| formula | space group | case | method | isotropic hyperfine parameter a for ⁴⁷Ti [MHz] | A_dip(⁴⁷Ti) (A∥ = A_iso + 2A_dip) [MHz] | e²qQ/h of ⁴⁷Ti [MHz] | atomic spin population (Voronoi partitioning) [electrons] |
|---|---|---|---|---|---|---|---|
| anatase TiO2 | I41/amd | Ge on Ti's site, charge +1, spin 1/2, about Cs symmetry, nucleus: Ti with 6 O at 1.87 to 2.30 Å, 2.3 Å from the atom with the most spin | PBEsol on HSE06 geometries | 1.34 | 0.06 | 20.7 | -0.009 |